Simulation summary

## free-standing (111) slab of monoclinic (P21/c) Hf0.5Zr0.5O2 with 5 cation layers, Hf/Zr in alternate layers, double-sided adsorption, 3 NH3 per side, cell area 49 Å²
r2SCAN+rVV10 results
remark: not checked against measurements; sensitive to the arrangement of H
mean bond length in cation plane 1 from the higher-E_vac surface: 2.143 Å
mean bond length in cation plane 2 from the higher-E_vac surface: 2.130 Å
mean bond length in cation plane 3 from the higher-E_vac surface: 2.132 Å
mean bond length in cation plane 4 from the higher-E_vac surface: 2.132 Å
mean bond length in cation plane 5 from the higher-E_vac surface: 2.138 Å

## freestanding (011)-oriented nonpolar Pbcn ZrO2 thin film with a thickness of 7 cation layers, pristine surface, indexed using lattice parameters 5.0, 5.6 and 5.2 Å
r2SCAN+rVV10 results
remark: not checked against measurements; the Pbcn crystal isn't quite a minimum; the film left that phase as it relaxed, and what it became depends on the search
average nearest-neighbour bond length in cation plane 1 counted inwards from the surface (mean of upper and lower faces): 2.041 Å
average nearest-neighbour bond length in cation plane 2 counted inwards from the surface (mean of upper and lower faces): 2.081 Å
average nearest-neighbour bond length in cation plane 3 counted inwards from the surface (mean of upper and lower faces): 2.122 Å
average nearest-neighbour bond length in cation plane 4 counted inwards from the surface (mean of upper and lower faces): 2.107 Å